With PBEsol, we obtain for CuNi2 (110) in C2/c (10.7 Å thick film) a mean density of states in a window of roughly ±0.2 eV centred on EF of 1.562 states/eV per atom, a spin polarisation of the electronic states near the Fermi level of -72.38 % and a maximum site-projected spin moment of 0.625 μ_B.

Calculations on Pt2ZrSi2 (100) in P4/nmm (3.9 Å thick film) with r2SCAN (remark: doubtful) yield a mean density of states in a window of roughly ±0.2 eV centred on EF of 0.650 states/eV per atom.

With SCAN+rVV10, we obtain for ordered In0.5Al0.5S in I4/mcm a mean density of states in a window of roughly ±0.2 eV centred on EF of 0.054 states/eV per atom.

Calculations on a thin film exposing the (100) face of InZnZr2 (approximately 11 Å in thickness, {110}-oriented in the parent tetragonal frame, gallium in place of the outermost indium) with r2SCAN yield a mean density of states in a window of roughly ±0.2 eV centred on EF of 0.928 states/eV per atom.

With HSE06, we obtain for AgAuZr2 (110) in P4mm (9.8 Å thick film) a mean density of states in a window of roughly ±0.2 eV centred on EF of 0.505 states/eV per atom.

Calculations on Au6La (100) in C2/c (7.7 Å thick film) with r2SCAN+SOC (remark: doubtful) yield a mean density of states in a window of roughly ±0.2 eV centred on EF of 0.275 states/eV per atom.

Calculations on the (100) surface of RbO8 in C2/m (14.0 Å film) with r2SCAN yield a mean density of states in a window of roughly ±0.2 eV centred on EF of 0.379 states/eV per atom.

Calculations on CuNb2 (101) in I4/mcm (9.5 Å thick film) with PBEsol yield a mean density of states in a window of roughly ±0.2 eV centred on EF of 1.155 states/eV per atom.

With HSE06, we obtain for AgNiTi (110) in I4mm (6.7 Å thick film) a mean density of states in a window of roughly ±0.2 eV centred on EF of 0.519 states/eV per atom.

Calculations on CoZrGe (001) in Pnma (14.3 Å thick film) with HSE06 yield a mean density of states in a window of roughly ±0.2 eV centred on EF of 0.496 states/eV per atom.

With HSE06, we obtain for Al2ZnNi3 in P4/mmm a mean density of states in a window of roughly ±0.2 eV centred on EF of 0.335 states/eV per atom.

With r2SCAN-L, we obtain for the (11-20) surface of Sc4NiCu2Ga in R-3m (11.4 Å film) a mean density of states in a window of roughly ±0.2 eV centred on EF of 0.809 states/eV per atom.